Compound, System, Functional, Remark, E_seg relative to a substitutional site in bulk Cu (negative if bound) [eV]
F at the Σ9 (114)[1-10] symmetric tilt grain boundary in fcc Cu, "substituting on the most open Cu site, one solute atom per 1.08 nm²", r2SCAN meta-GGA, this method missed its lab check, -0.21